Calculated properties

CaPrGe3 [Cmcm]
functional: r2SCAN meta-GGA
theoretical density: 5.59 g/cm³
formation energy with respect to competing phases: 51 meV atom⁻¹
electronic DOS g(EF): 0.46 per eV per atom

PdNb7S16 [Pmma]
functional: r²SCAN+rVV10
theoretical density: 4.54 g/cm³
formation energy with respect to competing phases: 48 meV atom⁻¹
cohesive energy per atom: 5.29 eV per atom
electronic DOS g(EF): 0.27 per eV per atom

Ca6Cu5AuBiP5 [P-62m]
functional: r²SCANh
theoretical density: 5.20 g/cm³
formation energy with respect to competing phases: 52 meV atom⁻¹

ZrAl4C4 [P-3m1]
functional: r2SCAN meta-GGA
theoretical density: 3.87 g/cm³
formation energy with respect to competing phases: 18 meV atom⁻¹
cohesive energy per atom: 6.01 eV per atom
electronic DOS g(EF): 0.14 per eV per atom

Li3GaC3 [P-3m1]
functional: r²SCAN+rVV10
theoretical density: 2.44 g/cm³
formation energy with respect to competing phases: 112 meV atom⁻¹
cohesive energy per atom: 4.48 eV per atom
electronic DOS g(EF): 0.25 per eV per atom

NiBi2 [P63/mmc]
functional: r2SCAN meta-GGA
theoretical density: 10.54 g/cm³
formation energy with respect to competing phases: 99 meV atom⁻¹
cohesive energy per atom: 2.97 eV per atom
electronic DOS g(EF): 0.63 per eV per atom

Cs2As6Te [P1]
functional: r²SCAN+rVV10
theoretical density: 4.05 g/cm³
formation energy with respect to competing phases: 97 meV atom⁻¹
cohesive energy per atom: 2.84 eV per atom

KCa6O6(O2) [P21/c]
functional: r2SCAN meta-GGA
theoretical density: 3.21 g/cm³
formation energy with respect to competing phases: 56 meV atom⁻¹
cohesive energy per atom: 5.11 eV per atom
electronic DOS g(EF): 0.09 per eV per atom